When the point defect Cd(Al) in AlCu₂Ti (Fm3̄m) (1 in 8) is calculated with HSE06, the ΔE_sub is 0.92 eV.
When the point defect O(N) (site 6 of 6) in Al₂GaSc₃N₆ (P3m1) (1 in 18) is calculated with PBEsol, the ΔE_sub is -1.13 eV.
We ran HSE06 on the point defect Ga(Al) in AlPtFeHf (F4̄3m) (1 in 8) (remark: doubtful: the cell isn't fully relaxed) and found that its ΔE_sub is -1.40 eV.
When Cl substituting for S (next to 4 Ag and 2 Y) in CaYAgS3 (C2/m) (1 in 18) is calculated with HSE06 (remark: doubtful: it includes the strain energy of another functional's geometry), the ΔE_sub is 0.80 eV.
We ran LDA on the point defect Ga(Si) in ordered Ge₀.₇₅Si₀.₂₅C (Pm) (1 in 4) (remark: doubtful: it includes the strain energy of another functional's geometry) and found that its ΔE_sub is -0.02 eV.
We ran r2SCAN on Sc substituting for Zr in CaZrP2 (R-3m) (1 in 7) and found that its ΔE_sub is 0.33 eV.
When the point defect Mo(Zr) (site 1 of 4) in TiZr₄HfN₆ (P3m1) (1 in 16) is calculated with r2SCAN, the ΔE_sub is 3.25 eV.
We ran r2SCAN on the point defect Zn(Si) (next to 5 Ir and 4 Ta) in IrTaSi (P2₁/m) (1 in 12) and found that its ΔE_sub is 1.83 eV.